## C at the Σ7 (321)[-111] symmetric tilt grain boundary in bcc W, one solute atom per 0.94 nm²
DFT-PBEsol results
remark: the same calculation in r2SCAN missed its lab check
E_seg,min (from a bulk W interstitial site, negative if bound): -2.25 eV

## O at the W(001)/TiN(001) coincidence interface, one solute per 0.80 nm² of interface, lattice-matched at 8:9 surface cells with a 45° twist, mismatch strain of -0.2% and -0.2% taken up by TiN
DFT-PBEsol results
remark: not checked against measurements; an idealized interface, with no sites tried inside the TiN
E_seg,min (from a bulk W interstitial site, negative if bound): -3.72 eV